The reaction O-GeF3* + H2O → O-GeF2(OH)* + HF (co-reactant's ligand exchange; following O-H* + GeF4 → O-GeF3* + HF; the grafted Ge is bonded to one O of the surface) on OH-terminated α-cristobalite SiO2(101) with 4.9 OH nm⁻² as single silanols (1.63 nm² cell) was studied in r²SCAN+rVV10, where its highest occupied level of the slab (after the step, with any gaseous product gone, relative to vacuum) equals -8.26 eV, its lowest unoccupied level of the slab (after the step, with any gaseous product gone, relative to vacuum) equals -2.18 eV and its change in the cell's outward dipole (after the step, with any gaseous product gone, from the surface before the step) equals -0.05 e Å.